Simulation summary

crystal; system; theory; remark; result
β-Si3N4(0001) slab covered with 6.0 F/nm² and 6.0 NH/nm²; "etch step (*N)2SiF2 + HF(g) + HF(g) → (*N)SiF3 + *NH + HF(g) (HF breaking the Si-N back bond, with a second HF as the proton's relay; once the site has reacted with 1 HF; the site also has a dative bond to *NH2), cell area 1.50 nm²"; HSE06-D3(BJ)//r2SCAN+rVV10 with a ωB97M-V cluster correction; "r2SCAN+rVV10 missed its lab check on barriers; a higher saddle may lie on the way; a lower path may exist; other bonds change too"; reverse barrier (from the adsorbed products) 2.44 eV
clean (10-10)-oriented GaN surface; "reaction Mg(C5H5)2(g) → MgC5H5* + C5H5* (dissociative adsorption; MgC5H5 goes to the N atom and C5H5 to the Ga atom) at two top atoms that face each other across a trough (bare Ga and bare N), 1.32 nm² supercell"; rev-vdW-DF2//r2SCAN+rVV10; "r2SCAN+rVV10 missed its lab check on barriers; a higher saddle may lie on the way; a lower path may exist; crowded by its periodic images; the saddle covers only a later part of the step; the saddle covers only part of the step"; reverse barrier 0.16 eV
fluorinated wz-ZnO(10-10), 11.9 F/nm²; etch step *ZnF + HF(g) → *ZnF-F + H (on 1 O), where F is shared with Zn and Zn (HF splitting its H-F bond), site Zn initially bonded to O (1.88 Å), O (1.93 Å), O (1.99 Å) and F (2.05 Å), 1.34 nm² cell; r2SCAN+rVV10; "not checked against measurements; a higher saddle may lie on the way; the saddle covers only a later part of the step; the saddle covers only part of the step; the surface is metastable, as it has a lower form"; reverse barrier 0.28 eV
α-cristobalite SiO2(101) surface with 4.9 single silanol groups/nm²; "reaction O-Al(NMe2)2* + NH3 → O-Al(NH2)(NMe2)* + HNMe2 (co-reactant's ligand exchange; following O-H* + Al(NMe2)3 → O-Al(NMe2)2* + HNMe2; the grafted Al is bonded to one O and one OH of the surface), cell area 1.63 nm²"; rev-vdW-DF2//r2SCAN+rVV10; "r2SCAN+rVV10 missed its lab check on barriers; a higher saddle may lie on the way; the saddle covers only a later part of the step; the saddle covers only part of the step"; reverse barrier (from the adsorbed products) 0.11 eV
AlN(10-10), with one OH on each top Al and one H on each top N; etch step *Al + *NH + HF(g) + HF(g) → *Al-F + *NH-H + HF(g) (HF splitting its H-F bond over Al and NH, with a second HF as the proton's relay), 0.93 nm² cell; r2SCAN+rVV10; "not checked against measurements; a higher saddle may lie on the way; other bonds change too; the saddle covers only a later part of the step; the saddle covers only part of the step; the surface is metastable, as it has a lower form"; reverse barrier (from the adsorbed products) 0.07 eV
Ga DB backed by three As atoms near the GaAs(110)/HfO2 interface; 1.0 Å into the GaAs from interface 1, the upper (110) face of GaAs against HfO2, total charge 0, reaction: Ga• + H2O → Ga-OH + H; hybrid DFT (HSE06); "one path at one site in one model; the released atom ends up bonded, not free; may include a change elsewhere in the stack; not checked against measurements"; reverse barrier 1.23 eV
aminated (001) surface of monoclinic HfO2, with 3.8 bridging NH2 and 3.8 bridging OH per nm²; etch step *Hf + *OH + HF(g) + NH3(g) → *Hf-F + H2O(g) + NH3(g) (HF turning OH into H2O, with NH3 as the proton's relay), 1.06 nm² supercell; ωB97M-V//r2SCAN+rVV10; "not checked against measurements; other bonds change too; the barrier may be largely the molecule's release from another site; the path doesn't form the gaseous product; the surface is metastable, as it has a lower form"; reverse barrier (from the adsorbed products) 0.79 eV
•Ge≡Ge3 defect near the SiO2/Ge(001) interface; 1.1 Å into the Ge from interface 2, total charge +1, reaction: Ge-H → bare Ge + H in a nearby bond; DFT (r2SCAN); "one path at one site in one model; the products have a lower arrangement; a carrier stays in the bands, so the reacting atoms have another charge; not checked against measurements"; "reverse barrier 0.56 eV; reaction energy (final less initial state) 1.32 eV"